Compound	Case	Method	Remark	Result
dissociation of adsorbed AlCl2 into AlCl* and Cl* on Al-terminated Al3Ta(110)	-	harmonic transition-state theory on rev-vdW-DF2	this method missed its lab check on barriers	decadic logarithm of the forward rate coefficient in s⁻¹ at 200 °C 7.3; decadic logarithm of the forward rate coefficient in s⁻¹ at 300 °C 8.2; decadic logarithm of the forward rate coefficient in s⁻¹ at 400 °C 8.9; common logarithm of the rate constant of the back reaction in s⁻¹ per site, at 300 °C and unit coverages 12.7
the reaction Al(C2H5)3Br* → Al(C2H5)2Br* + C2H5* on Al-terminated Al3Ti(110)	-	r²SCAN+rVV10//rev-vdW-DF2	the same calculation in rev-vdW-DF2 missed its lab check; only an estimate, as no saddle converged; a reactant or product has no intact minimum	forward activation barrier from the adsorbed reactant 0.39 eV
adsorbate-free Ru (0001) facet	Cl atom (bonded to Si, and to Ru of the surface) of intact adsorbed SiMe3Cl, coverage 0.99 per nm²	r²SCAN ΔSCF on r²SCAN+rVV10 geometries	not checked against measurements; at best metastable, as a reacted form is lower	core-level Cl 2p3/2 binding-energy shift (relative to Cl bonded to Si in gaseous SiMe3Cl, after adding the adsorbate-free surface's work function) -0.50 eV; initial-state part of the Cl 2p3/2 shift (relative to Cl bonded to Si in gaseous SiMe3Cl, after adding the adsorbate-free surface's work function) 2.09 eV; final-state (screening) part of the Cl 2p3/2 shift (relative to Cl bonded to Si in gaseous SiMe3Cl, after adding the adsorbate-free surface's work function) -2.59 eV
HfCp(NMe2)3 adsorbed on 4H-SiC(0001), with one H on each top Si atom	coverage 1.02 per nm², intact	rev-vdW-DF2//r²SCAN+rVV10	not checked against measurements	adsorption energy, defined as E(adsorbate/surface) − E(surface) − E(free adsorbate) -0.58 eV